Calculated properties

Compound & Space group & Case & Theory & Remark & Result \\
\hline
BeO & P63mc & extrinsic stacking fault on (0001) & HSE06 on r²SCAN geometries & not checked against measurements & fault energy per unit area 133 mJ/m² \\
InGaZnO$_{4}$ in the amorphous phase & - & Zn atom (bonded to 4 O; 3.55 Å from the defect) at an O vacancy holding one H (charge -1; as H on metal; the missing O was bonded to 2 Ga and 1 Zn; nearest metals Ga at 1.9 Å, Zn at 2.1 Å, Ga at 2.7 Å, Ga at 3.1 Å and Zn at 3.4 Å) & r2SCAN & such values missed their lab check; a learned potential made the glass; it may ionize in a larger cell; metals trap two of the electrons, and in HSE06 such forms are almost never as stable as charge +1 & ⁶⁷Zn quadrupolar coupling constant C_Q 31.8 MHz; quadrupole asymmetry parameter η 0.28 \\
clean NiAl(110) slab & - & F atom (bonded to 2 Al of the surface; one of 2 alike) of reacted F2 (split into 2 × F (on Al)), adsorbate coverage of 1.08 per nm² & r²SCAN ΔSCF on r²SCAN+rVV10 geometries & its lab check passed, but had no case like this; other products may be lower & F 1s BE (vs. E$_{F}$, one-point calibration to experiment) 684.95 eV \\
shorted metal-ferroelectric-metal structure of Pca2_1 HfO$_{2}$(111) with Ru(0001) as top and bottom electrodes & - & 6 cation planes thick, hcp Ru strained to fit the film, abrupt single-domain model, polarization counted from cubic fluorite, polarized from bottom to top, with one O vacancy in the outermost layer at the top interface, one per 45 Å², neutral cell, planes counted from the interface that the polarization points away from & r²SCAN+rVV10 & not checked against measurements & local cation–anion polar displacement normal to the interface at cation plane 1 0.16 Å; local cation–anion polar displacement normal to the interface at cation plane 2 0.19 Å; local cation–anion polar displacement normal to the interface at cation plane 3 0.18 Å; local cation–anion polar displacement normal to the interface at cation plane 4 0.18 Å; local cation–anion polar displacement normal to the interface at cation plane 5 0.18 Å; local cation–anion polar displacement normal to the interface at cation plane 6 0.33 Å \\